| Crystal | Method | Remark | Result |
|---|---|---|---|
| Fm-3m MgO(100) on F-43m NbFeSb(100) | r2SCAN+rVV10 | - | separation work 1.13 J/m²; shortest nearest-neighbor distance across the interface 1.92 Å; interfacial dipole shift -0.854 eV |
| Pbcm PbO(100)/P4₂/mnm SnO₂(100), coincidence cell 2 | r2SCAN+rVV10 | - | separation work 0.357 J/m²; shortest nearest-neighbor distance across the interface 3.04 Å; interfacial dipole shift -1.24 eV |
| I4/mcm Fe₂B(101)/P6₃/mmc V₂AlC(0001) | r2SCAN+rVV10 | - | separation work 5.14 J/m²; shortest nearest-neighbor distance across the interface 2.23 Å; Φ(Fe₂B) − Φ(V₂AlC) -0.693 eV |
| P4/mmm FePd(001) on Fm-3m TiN(100) | r2SCAN+rVV10 | - | separation work 2.44 J/m²; shortest nearest-neighbor distance across the interface 1.97 Å; Φ(FePd) − Φ(TiN) 1.68 eV |
| P6/mmm LaGa₂(101̄2)/C2/c SrAl₄O₇(001) | r2SCAN+rVV10 | this method failed a lab check: work of separation | separation work 1.33 J/m² |
| P2₁3 PdGa(111)/Fm3̄m Cu(111), coincidence cell 2 | r2SCAN+rVV10 | - | separation work 2.82 J/m²; shortest nearest-neighbor distance across the interface 2.36 Å; Φ(PdGa) − Φ(Cu) -0.249 eV |
| I4/mmm TiAl₃(112)/F4̄3m GaP(110) | r2SCAN+rVV10 | this method failed a lab check: work of separation | separation work 1.70 J/m² |
| R3m BaTiO₃(112̄0)/Pm3̄m BaSnO₃(100), coincidence cell 3 | r2SCAN+rVV10 | - | separation work 1.77 J/m²; shortest nearest-neighbor distance across the interface 2.02 Å; interfacial dipole shift -0.0773 eV |
| Im-3m Ta(111) on R-3m GaGeTe(0001) | r2SCAN+rVV10 | this method failed a lab check: work of separation | separation work 1.63 J/m² |
| Fd3̄m Ag₂MoO₄(111)/Fm3̄m CaF₂(111), coincidence cell 2 | r2SCAN+rVV10 | - | separation work 0.461 J/m²; shortest nearest-neighbor distance across the interface 2.42 Å; interfacial dipole shift 0.441 eV |
| P4̄2₁c Pd₄Se(100)/P3̄m1 CaZn₂P₂(101̄1) | r2SCAN+rVV10 | this method failed a lab check: work of separation | separation work 2.16 J/m² |
| Fd-3m TiW(100) [bcc (100)] on P63/mmc Mg(10-10) | r2SCAN+rVV10 | - | separation work 2.41 J/m²; shortest nearest-neighbor distance across the interface 2.83 Å; Φ(TiW) − Φ(Mg) 0.267 eV |